Computed values

ZrIrP(100) surface (Pnma) (16.2 Å thick film) was studied in DFT (PBEsol), where its E$_{surf}$ equals 2.68 J m⁻². Within MS-PBEl, Sc$_{6}$Mn$_{3}$AlGa$_{2}$C$_{3}$ (C2/m) (remark: doubtful: it includes the strain energy of another functional's geometry) is found to have an alloy formation enthalpy from the P4/mmm parent compounds Sc$_{2}$MnGaC and Sc$_{2}$MnAlC of 0.247 meV/atom. ordered Mg$_{0.2}$Cd$_{0.8}$Se$_{0.2}$Te$_{0.8}$(010) surface (Cm) (6.8 Å thick film) was studied in r2SCAN meta-GGA, where its E$_{surf}$ equals 0.32 J m⁻². Within r2SCAN meta-GGA, BaCoAuP(100) surface (P4/nmm) (3.8 Å thick film) is found to have a largest on-site spin moment of 0.839 μ_B. W$_{2}$Mo$_{5}$(101) surface (I4/mmm) (9.3 Å thick film) was studied in r2SCAN+SOC, where its workfunction equals 3.88 eV. BaRhO6I (P312) was studied in DFT (PBEsol), where its heat of formation equals -1.33 eV atom⁻¹. Within DFT (PBEsol), the (001) surface of Cu2ZrTe3 (C2/m) (7.1 Å film) is found to have a density of electronic states g(E) within roughly 0.2 eV on either side of the Fermi level of 0.121 states/eV per atom. The (11-20) surface of Al2B3P4As (R3m) (5.2 Å film) was studied in HISS (remark: doubtful: the cells may differ in a second way, such as a distortion that only some of them made, so their differences needn't come from the stated change), where its calculated minimum vertical band gap equals 0.546 eV. Within r2SCAN meta-GGA, a neutral hydrogen-site vacancy in CsH (P6$_{3}$/mmc) (36-site supercell) is found to have a mean radial displacement of the defect's first coordination shell (positive outward) of 0.107 Å and a largest atomic shift in the host crystal of 0.108 Å. Within r2SCAN meta-GGA, a neutral oxygen-site vacancy (3-fold site) in MgCoCuO$_{4}$ (Imma) (28-site supercell) (remark: doubtful) is found to have a cell spin magnetic moment of 7.995 μ_B and a largest on-site spin moment of 1.628 μ_B. ordered LiNbSe$_{1.5}$S$_{0.5}$(11$\bar{2}$0) surface (P3m1) (5.2 Å thick film) was studied in r2SCAN meta-GGA, where its E$_{surf}$ equals 1.07 J m⁻². ordered Mg$_{0.75}$Zn$_{0.25}$CN$_{2}$ (C2) was studied in PET-OMat-S (machine-learned potential), where its heat of formation equals -0.52 eV atom⁻¹.